Calculated properties

According to LDA (VWN), TiRuNi$_{2}$ (space group No. 123) has a N(E) within ~0.2 eV of E$_{F}$ of 1.184 states/eV per atom and a ⟨v$_{F}$⟩ of 2.412 10⁵ m/s.
According to r²SCAN, ordered In$_{0.6}$Al$_{0.4}$Sb$_{0.4}$As$_{0.6}$ (space group No. 160) (remark: without LO-TO splitting) has a highest phonon wavenumber at q = 0 (without LO–TO splitting) of 358 1/cm.